First-principles data

Mn3Pd7 (C2/m) was studied in r2SCAN meta-GGA, where its logarithmic derivative of the magnetic moment with respect to volume equals 0.26 and its bulk modulus equals 156 GPa.
Within r²SCAN+rVV10, orthorhombic Fr2 Pt1 S2 (No. 71) is found to have a mean Bader atomic volume of francium of 36.7 Å3, a mean Bader atomic volume of platinum of 23.4 Å3 and a mean Bader atomic volume of sulfur of 25.8 Å3.
tetragonal Cr1 Fe2 (No. 139) was studied in r2SCAN meta-GGA, where its resistivity–mean free path product along the worst axis equals 14.1 ×10⁻¹⁶ Ω m² and its transport spin polarization Pt equals -31 %.
Within r2SCAN meta-GGA, tetragonal La3 Mg1 Ni2 (No. 123) is found to have a shear modulus μ of 13.7 GPa, an E of 37.5 GPa, a transverse contraction ratio of 0.37, a ρ of 6.11 g/cm^3, a bulk modulus of 47.9 GPa and an elastic anisotropy index Aᵁ of 0.49.